DFT results

formula & system & method & distance from the Na atom to its nearest neighbour, Se (charge +1) [Å] \\
\hline
clausthalite (PbSe) & Na in an interstitial position (Na$_{\mathrm{i}}$) & DD-RSH-CAM & 2.76 \\